Calculated properties

Compound; Space group; System; Theory; Formation energy per atom [eV/atom]; measured
LuNi0.5Rh0.5O3; Pnma; random alloy; r2SCAN+U; -2.50; -
Mg₀.₁₁₄Cd₀.₈₈₆Te; F4̄3m; chemically disordered alloy; r2SCAN+rVV10; -0.57; -
Hg0.255Mg0.745S; F-43m; random alloy; r2SCAN+rVV10; -1.27; -
monoclinic AgK₂As₃Se₆; P2₁/c; -; r2SCAN+rVV10; -0.53; -
orthorhombic PtSr₄; Cmce; -; r2SCAN+rVV10; -0.43; -
cubic barium zirconate; Pm3̄m; -; r²SCAN; -3.60; formation enthalpy = -1779.5 kJ/mol (298 K)
rhombohedral CuNiCa₂; R3m; -; r2SCAN+rVV10; -0.06; -
Rh₀.₀₆₇Pb₀.₉₃₃Se; Fm3̄m; chemically disordered alloy; r2SCAN+rVV10; -0.60; -